Formula; Symmetry; Case; Functional; Remark; Result; experiment
In7GaAs6Sb2; Pm; neutral indium monovacancy (V_In) (site 2 of 7), calculated in a cell of 32 atoms; r2SCAN+D3(BJ); doubtful: the moment doesn't fit the electron count, so bands are partly filled on this k-mesh; "total spin moment per cell 0.667 μB; maximum site-projected spin moment 0.064 μB"; -
YScN2(001) slab; I4_1/amd; thickness t = 7.0 Å; HISS; -; electron affinity χ 2.15 eV; -
Rb2TeO2F4; C2/m; (110) surface, 5.2 Å film; r2SCAN; -; calculated direct gap Eg,dir 4.074 eV; -
orthorhombic PtSi(110) slab; Pnma; thickness t = 6.1 Å; PBEsol; -; electronic DOS in a window of about ±0.2 eV centered on the Fermi energy 0.366 states/eV per atom; -
Hf2AgCu; P4mm; (110) surface, 7.0 Å film; HSE06; doubtful: it includes the strain energy of another functional's geometry; surface energy per unit area 1.85 J/m²; -
4H-NbSe2; P-6m2; Cl substituting for Se (site 1 of 4), 1 in 24; GFN1-xTB (tight binding); doubtful: it relaxed to a cell whose proportions differ from the given one's by over 8%; electronic DOS in a window of about ±0.4 eV centered on the Fermi energy 1.090 states/eV per atom; -
Hf3Fe8Sn; Cm; substitutional copper on the iron site (Cu_Fe) (site 2 of 4), site fraction 1/24; GAM; -; "electronic DOS in a window of about ±0.4 eV centered on the Fermi energy 0.668 states/eV per atom; near-EF spin polarization -27.96 %; total spin moment per cell 45.46 μB; maximum site-projected spin moment 2.307 μB"; -
Ir2Si(010) slab; Pnma; thickness t = 6.0 Å; r2SCAN+SOC; -; electronic DOS in a window of about ±0.2 eV centered on the Fermi energy 0.753 states/eV per atom; -
AgInHfS4; Imma; neutral hafnium monovacancy (V_Hf), calculated in a cell of 56 atoms; PBEsol; -; "calculated widest DOS gap near the Fermi level EF 0.641 eV; calculated E_gap (HOMO-LUMO) 0.000 eV"; -
InGaBP3; Imm2; neutral indium self-interstitial (In_i), vs. pure elements, 30 atoms/cell; PET-OMat-S (machine-learned potential); doubtful: the cell, or its vacuum, may be too small for this result; E_form 1.41 eV; -
ZrTi2Ir2RhIn3; Amm2; -; PET-MAD-S 1.6 (machine-learned potential); -; bulk modulus B 142 GPa; -
K2Na2ThO4; C2/m; Ca substituting for K, 1 in 6; SevenNet-l3i5+D3(BJ) (machine-learned potential); -; substitution energy E_sub -1.59 eV; -
ScIrO4(001) slab; P2_1/c; thickness t = 10.5 Å; HSE06; -; IP 6.16 eV; -
VPt12Pd3; P4/mmm; Fe substituting for Pt (site 2 of 5), 4.17% Fe; PBEsol; -; "a-axis length 3.895 angstrom; lattice constant c 15.48 angstrom; avg. dopant–NN distance (12 neighbors) 2.727 angstrom; change in average atomic volume -0.407 %"; -
LaYNb2O8; I-4; -; PBEsol; -; mean atomic volume 13.0 Å3/atom; -
Ni5SnGe; P4/mmm; substitutional antimony on the germanium site (Sb_Ge), site fraction 1/4; HSE06; -; electronic DOS in a window of about ±0.4 eV centered on the Fermi energy 0.213 states/eV per atom; -
AlTiSiN(10-10) slab; P6_3mc; thickness t = 7.4 Å; r2SCAN; doubtful: a label or description may not fit the structure that was computed; workfunction 3.80 eV; -
TiMo6CrN8; P-1; neutral C interstitial, 32-atom cell; v2-sregTM; -; electronic DOS in a window of about ±0.4 eV centered on the Fermi energy 0.365 states/eV per atom; -
Ag2AuVS4; I-42m; -; LDA; -; electronic DOS in a window of about ±0.4 eV centered on the Fermi energy 0.261 states/eV per atom; -
h-W2N3; -; free-standing 2D crystal, 1 ML; HSE06+D3(BJ); -; electronic DOS in a window of about ±0.2 eV centered on the Fermi energy 0.283 states/eV per atom; -
RhBiS2; R-3m; -; PBEsol; -; electronic DOS in a window of about ±0.4 eV centered on the Fermi energy 0.257 states/eV per atom; -
Y3Fe4B4C3; I4/mmm; substitutional fluorine on the boron site (F_B) (site 1 of 2), doped with 12.5% fluorine; r2SCAN; -; "electronic DOS in a window of about ±0.4 eV centered on the Fermi energy 0.431 states/eV per atom; near-EF spin polarization -39.33 %; total spin moment per cell 18.59 μB; maximum site-projected spin moment 2.610 μB"; -
ScZr2Zn3; P4/mmm; -; PBEsol; -; frequency of the lowest Γ-point optical mode (negative values denote imaginary frequencies) 93.04 cm^-1; -
SiO2; Ibam; substitutional selenium on the oxygen site (Se_O) (site 1 of 2), site fraction 1/36; PBEsol; -; "calculated widest DOS gap near the Fermi level EF 4.203 eV; calculated E_gap (HOMO-LUMO) 4.203 eV"; undoped SiO2 (phase not stated): band gap 8.8 eV (approximate value)